| Crystal | Space group | Theory | MLIP-relaxed volume [Å³/atom] | MLFF-predicted E_form after MLFF relaxation [eV atom⁻¹] | ML-potential decomposition energy (negative if stable, all structures relaxed with the same potential) [meV/atom] |
|---|---|---|---|---|---|
| Sn2InRh2 | P-3m1, no. 164 | the learned potential PET-MAD, at its own relaxed structure and not DFT's | 19.36 | -0.456 | 10 |
| Ga2Mg2N | P-3m1, no. 164 | the learned potential PET-MAD, at its own relaxed structure and not DFT's | 15.77 | -0.441 | 72 |